DFT results

Within DFT (r2SCAN), the (11$\bar{2}$0) facet of VTaB$_4$ in P6/mmm (4.6 Å thick) is found to have a surface energy σ of 3.0 J m⁻². Within DFT (r2SCAN), Nb substituting for La in rhombohedral LaAlO3 in R-3c (1 in 8) (remark: doubtful: it includes the strain energy of another functional's geometry) is found to have a substitution energy E$_{sub}$ of 6.5 eV. The (010) surface of Zr2TiIr2In3 in Amm2 (12.9 Å film) was studied in hybrid DFT (HSE06), where its theoretical VBM–CBM gap equals 0.0 eV. Within DFT (r2SCAN), PdEuKO$_3$ in C2/m is found to have a maximum atom-resolved spin moment of 5.973 Bohr magnetons. The (1 1 0) facet of CaRb$_2$Br$_4$ in C2/m (8.2 Å thick) was studied in DFT (LDA), where its electron affinity χ equals 2.7 eV. Within PET-OMat-S (machine-learned potential), Au incorporated on the Mg sublattice ($\mathrm{Au_{Mg}}$) (site 2 of 2) in Cd$_4$Mg$_2$SeTe$_5$ in Pmm2 (substitution level 1/4) is found to have a substitution energy E$_{sub}$ of 2.1 eV. Within DFT-PBEsol, PtK$_2$I$_4$ in P4/mmm is found to have an elastic constant C$_{33}$ of 15.98 GPa, an elastic constant C$_{44}$ of 4.39 GPa, a highest zone-center phonon frequency of the computed cell of 190.4 1/cm, a ν$_H$ of 0.273, a polycrystalline longitudinal sound velocity of 1.942 km/s and a S-wave velocity of the polycrystalline material of 1.085 km/s. Within r2SCAN+D3(BJ), Mo2ReSe6 in Cm is found to have a DOS near E$_F$ (about ±0.2 eV) of 0.430 states/eV per atom.